Computed values

r²SCAN with spin–orbit coupling predicts that orthorhombic Y$_2$Ir$_3$Ge$_5$ (Ibam) (r2SCAN cell and atomic positions, with b > a > c) has a ρλ along the a axis at constant λ of 35.6 ×10⁻¹⁶ Ω m², a ρ₀λ product along b (constant mean free path approximation) of 37.0 ×10⁻¹⁶ Ω m², a resistivity–mean free path product for transport along c, constant-λ approximation of 38.9 ×10⁻¹⁶ Ω m² and a ρλ product (constant mean free path, from the direction-averaged conductivity) of 37.1 ×10⁻¹⁶ Ω m².